Computed values

Within r²SCAN, BaIr2B2(101) (I4/mmm, No. 139) (t_film = 7.4 Å) is found to have a density of states within about 0.2 eV of the Fermi level of 0.474 states/eV per atom. V3Te2 (I4/mmm, No. 139) was studied in rVV10, where its density of states within about 0.2 eV of the Fermi level equals 0.803 states/eV per atom, its shear modulus (Hill average) equals 25.92 GPa, its Young's modulus (Hill average) equals 67.77 GPa, its elastic constant C11 equals 155.4 GPa, its elastic constant C12 equals 68.34 GPa and its elastic constant C13 equals 19.28 GPa. PdIn2(010) (Fddd, No. 70) (t_film = 7.4 Å) was studied in r2SCAN+SOC, where its density of states within about 0.2 eV of the Fermi level equals 0.419 states/eV per atom. The (10-10) surface of Ti3N (R-3c) (4.4 Å film) was studied in GGA-PBEsol, where its density of states within about 0.2 eV of the Fermi level equals 0.971 states/eV per atom.